Compound, Symmetry, Method, Calculated bandgap energy [eV], measured
CuO2Pd, "Pmna, #53", DFT (r2SCAN), 0.94, -
Ge3Mg2O8, "P4_332, #212", G0W0 with spin-orbit coupling, 6.38, -
ordered Ga0.5Al0.5Te, "P-6m2, #187", DD-r2SCANH with spin-orbit coupling, 1.32, -
CaZr5O11, Cmcm, hybrid DFT (HSE06), 5.46, -
Sr3GaN3, P63/m, DD-RSH-CAM with spin-orbit coupling, 1.74, -
chalcopyrite MgP2Si, -, r2SCAN+rVV10, 1.54, "band gap 2.03 eV (chalcopyrite, 298 K, pseudodirect, E perpendicular to c, photoconductivity)"
BCuHg2S4, "I-42m, #121", r2SCANh, 1.17, -
MnFeB2, Amm2, DFT (r2SCAN), 0.00, -
AuNTi3, "Pm-3m, #221", DFT (r2SCAN), 0.00, -
InGaSe3, P61, hybrid DFT (HSE06), 2.33, -
dolomite-type B2BaO6Ti, -, DFT (r2SCAN), 2.91, -
Bi3LuO6, "R-3, #148", G0W0 with spin-orbit coupling, 3.72, -